When the (3 1 1) surface of cubic Ir6Er2B [Fm-3m, #225] is calculated with PBEsol, the surface energy is 2.8 J/m². When Pm-3m NdCd (111) on top of P42/mnm ZnF2 (101), lattice match 2 is calculated with r2SCAN+rVV10 (remark: this method failed a lab check: work of separation), the work of separation is 3.09 J/m². We ran r2SCAN+rVV10 on Fm-3m CoSi2 (111) on top of F-43m BN (110) and found that its shortest distance across is 1.83 Å and its interface dipole is 0.287 eV. When an Im-3m W (100)/Fm-3m NaF (100) Schottky contact is calculated with r2SCAN+rVV10 with HSE06 band edges (remark: this method failed a lab check: a barrier's change between two metals on one substrate), the electron barrier is 1.40 eV and the hole barrier is 7.44 eV. When the (1 0 0) surface of tetragonal V3P [I-4, #82] is calculated with r²SCAN, the surface energy is 2.6 J/m². When Fm-3m CaS (100) grown on P-3m1 CaCd2Sb2 (0001) is calculated with r2SCAN+rVV10 with HSE06 band edges, the valence offset (film less substrate) is -2.31 eV and the conduction offset (film less substrate) is 0.504 eV. When Fm-3m HfO2 (111) on top of P63mc GaN (10-10) is calculated with r2SCAN+rVV10, the work of separation is 1.75 J/m², the shortest distance across is 1.92 Å and the interface dipole is -0.0834 eV. When the Al0.7Y0.3O0.91N0.39/4H-SiC interface is calculated with r2SCAN with hybrid band edges (remark: a learned potential made the glass; this method failed a lab check: barrier for electrons), the electron barrier is 0.515 eV. When I4/mmm In (110) on top of P43212 Y2Ge2O7 (001) is calculated with r2SCAN+rVV10, the shortest distance across is 2.21 Å. When Th3GeO4 [P4/mmm] is calculated with r²SCAN, the density is 9.83 g/cm³, the cohesive energy is 7.44 eV/atom and the states at Fermi level is 0.046 per eV per atom. We ran r²SCAN on the (30-34) surface of hexagonal CoTa3B5 [P-62c, #190] (NM calculation) and found that its work function is 4.5 eV. When P-3m1 CaO2H2 (0001) grown on Pbam PbZrO3 (011) is calculated with r2SCAN+rVV10 with HSE06 band edges, the valence offset (film less substrate) is -1.42 eV and the conduction offset (film less substrate) is 1.19 eV. When monoclinic Ti3PbSr4O12 [P21, #4] is calculated with PBEsol, the shear modulus is 75 GPa and the Young's modulus is 191 GPa. We ran r2SCAN+rVV10 on P63mc GaN(11-20) on C2/c Y2MoO6(100) and found that its work of separation is 1.16 J/m², its shortest distance across is 1.94 Å and its interface dipole is 0.368 eV. When α-WB [I41/amd, #141] is calculated with r²SCAN, the density is 15.63 g/cm³, the energy above competing phases is -62 meV/atom, the cohesive energy is 7.46 eV/atom and the states at Fermi level is 0.28 per eV per atom. In the lab, it shows a density of 16 g/cm³ (tetragonal, X-ray density) and a cohesive energy of 7.73 eV per atom (tetragonal, atomization energy from thermochemical data at 298 K). When 1L-MoSe2 supported on Mg (0001) is calculated with r2SCAN+rVV10, the unrelaxed work of separation is 0.433 J/m², the spacing is 2.82 Å, the work function of the contact is 3.96 eV and the change of vacuum level on adding the sheet is 0.453 eV.